| crystal | method | remark | result |
|---|---|---|---|
| one Li atom on free-standing graphene with a four-atom hole (one C and its three neighbours) | r²SCAN+rVV10 | not checked against measurements; leaving the opening costs more | permeation barrier across the sheet, referenced to the landing site 0.09 eV |
| dissociation of an isolated SbCl4 molecule into SbCl3 and Cl⁻ upon capture of a free electron | B2GP-PLYP-D3(BJ)//ωB97X-D3(BJ) | not checked against measurements | 0 K thermochemical limit for the reaction -2.65 eV |